First-principles data

optB88-vdW//rev-vdW-DF2 gives *COH → *CO + *H over Rh(100) (remark: not checked against measurements) a reaction energy relative to isolated adsorbed species, without coadsorbate interactions of -0.73 eV.